Task: estimate the HSE result for an O vacancy with added F near the interface of amorphous Al2O3 on β-Ga2O3(-201) (1.1 Å into the β-Ga2O3 from interface 1) (remark: one site in one model; shallow levels aren't counted).
Answer: stable charge across the gap of β-Ga2O3 1 e